Computed values

With r2SCAN, we obtain for Si at the fcc Cu Σ19(331)[1-10] symmetric tilt grain boundary (substituting for Cu 0.9 Å from the boundary plane, one solute atom per 1.11 nm²) (remark: this method missed its lab check) an energy change on moving the solute from a substitutional site in bulk Cu to the segregation site of -0.21 eV.